α-cristobalite SiO2(101) with 4.9 single silanols per nm², reaction Si-O-H* + SiH3(NiPr2) → Si-O-SiH3* + HNiPr2 (next cycle's ligand exchange; following O-H* + SiCl4 → O-SiCl3* + HCl and then O-SiCl3* + H2O → O-SiCl2(OH)* + HCl and then O-SiCl2(OH)* + H2O → O-SiCl(OH)2* + HCl and then O-SiCl(OH)2* + H2O → O-Si(OH)3* + HCl; the grafted Si is bonded to one O of the surface), 1.63 nm² cell by rev-vdW-DF2//r²SCAN+rVV10 (remark: not checked against measurements) -> reactant Ead (negative for exothermic adsorption) -0.87 eV, net energy change from isolated reactants to isolated products -0.60 eV, reaction energy from separated reactants to separated products at the most favorable site found -0.75 eV